* AgBOS in P2₁, monoclinic: HSE06 calculated minimum vertical gap between the valence and conduction bands 2.41 eV, calculated fundamental gap including spin–orbit effects 2.40 eV
* Cu2ReCl6 in Pnn2: HSE06 calculated minimum vertical gap between the valence and conduction bands 2.39 eV, calculated fundamental gap including spin–orbit effects 2.28 eV
* Cd₂I₃ in P-3m1, trigonal: HSE06 calculated minimum vertical gap between the valence and conduction bands 2.84 eV
* Mg₅Si₃As₆Te₂ in I-43m, cubic: HSE06 calculated minimum vertical gap between the valence and conduction bands 1.79 eV, calculated fundamental gap including spin–orbit effects 1.64 eV, density 3.70 g/cm3, E_compound − E_competing phases 69 meV atom⁻¹
* SiC in P4₂/mnm, tetragonal: HSE06 calculated minimum vertical gap between the valence and conduction bands 3.83 eV [observed: SiC (cubic, F-43m): smallest direct gap = 6.0 eV (300 K)]
* Be2SiCN4 in I-4: HSE06 calculated minimum vertical gap between the valence and conduction bands 4.95 eV, density 3.31 g/cm3
* ordered Ba₀.₅Sr₀.₅Mg₂N₂ in P-3m1, trigonal: HSE06 calculated minimum vertical gap between the valence and conduction bands 2.18 eV
* Ba3CdSi2 in P21/c: HSE06 calculated minimum vertical gap between the valence and conduction bands 0.84 eV, calculated fundamental gap including spin–orbit effects 0.75 eV, density 4.03 g/cm3, E_compound − E_competing phases 99 meV atom⁻¹
* SrSnTe2 in P4/mmm: HSE06 calculated minimum vertical gap between the valence and conduction bands 0.77 eV, calculated fundamental gap including spin–orbit effects 0.52 eV
* Sr₂Ca₃V₃O₁₃ in P-1, triclinic: r2SCAN+U calculated minimum vertical gap between the valence and conduction bands 2.63 eV
* T-phase BiFeO₃: r2SCAN+U+rVV10 calculated minimum vertical gap between the valence and conduction bands 2.31 eV
* příbramite (CuSbSe2) in Pnma: HSE06 calculated minimum vertical gap between the valence and conduction bands 0.73 eV, calculated fundamental gap including spin–orbit effects 0.60 eV [observed: optical gap = 1.05 eV]